Computed values

1. (1 0 0) tetragonal Cs2VF4 surface in I4/mmm, d_slab = 8.5 Å: r2SCAN (remark: not the ground state) magnetic moment per atom 0.43 μB/atom
2. Nb4VSn2 in R-3m, (0001) surface, 13.1 Å film: LDA magnetic moment per atom 0.00 μB/atom
3. monoclinic KOsOBr4 in C2/m, two-dimensional (2D) nanosheet, 1 ML: HSE06+D3(BJ) (remark: doubtful) magnetic moment per atom 0.07 μB/atom
4. monoclinic LiCrGe2O6 in C2/c: HSE06 magnetic moment per atom 0.30 μB/atom
5. (1 1 0) tetragonal CrAl4 surface in I4/m, d_slab = 9.1 Å: r2SCAN+SOC magnetic moment per atom 0.50 μB/atom
6. trigonal Ba3Ta2CrO9 in P-3m1: OFR2 magnetic moment per atom 0.13 μB/atom
7. CaCo4As2, film, in (100) orientation,, ~14 Å thick, indexed on the ordered crystal's axes, outermost As replaced by P: PBEsol (remark: doubtful) magnetic moment per atom 0.22 μB/atom
8. Ti4CoAg3 in P4/mmm: PBEsol (remark: doubtful: it relaxed to a cell whose proportions differ from the given one's by over 8%) magnetic moment per atom 0.10 μB/atom
9. monoclinic MnAlTe4 in P2/m, two-dimensional (2D) nanosheet, 1 ML: HSE06 magnetic moment per atom 0.47 μB/atom
10. CoPt5 in Cmmm, (010) surface, 11.6 Å film: PBEsol magnetic moment per atom 0.54 μB/atom
11. Sc4TiIn5 in P4/mmm, (110) surface, 6.6 Å film: HSE06 magnetic moment per atom 0.09 μB/atom
12. trigonal SrMn2F6 in P-31m: PBEsol magnetic moment per atom 1.11 μB/atom